{"formula": "bare TiN(100) slab", "case": "reaction Ru(tmm)(CO)3 → Ru(tmm)(CO)2* + CO* (Ru(tmm)(CO)3 = tricarbonyl(trimethylenemethane)ruthenium) at a full inhibitor layer of (dimethylamino)dimethyl(octyl)silane (bound by SiMe2(nOct)(NMe2) → SiC12H28N* + ½ H2; 1.1 per nm²), 1.78 nm² supercell, gas pressure 10 Pa", "xc": "transition-state theory on rev-vdW-DF2//r2SCAN+rVV10", "remark": "not checked against measurements; from a constrained structure, not a true saddle; other bonds change too; the top may be a constrained point on the way into the layer; with estimated vibrations", "Arrhenius activation energy referenced to the adsorbed state at 250 °C [eV]": 1.00, "log10 of the surface reaction rate constant relative to the adsorbed state, k in s⁻¹, T = 250 °C": 1.6, "log10(k_−1/s⁻¹) for the reverse step at 250 °C": 1.6, "log10 of the site-normalised forward rate (s⁻¹) at 250 °C, reverse step neglected": -8.7}
{"formula": "bare Ru(10-10) surface", "case": "reaction MoO2Cl2 → MoO2Cl* + Cl* at a full inhibitor layer of (dimethylamino)trimethylsilane (bound by SiMe3(NMe2) → SiC5H14N* + ½ H2; 2.2 per nm²), less one molecule per cell,, 0.92 nm² supercell, gas pressure 10 Pa", "xc": "transition-state theory on r2SCAN+rVV10", "remark": "not checked against measurements; r2SCAN+rVV10's magnetism here may be an artefact; with estimated vibrations", "Arrhenius activation energy referenced to the adsorbed state at 400 °C [eV]": 0.01, "log10 of the frequency factor for reaction of the adsorbed molecule in s⁻¹ at 400 °C": 13.2, "log10 of the surface reaction rate constant relative to the adsorbed state, k in s⁻¹, T = 400 °C": 13.1, "log10 of the site-normalised forward rate (s⁻¹) at 400 °C, reverse step neglected": 4.2}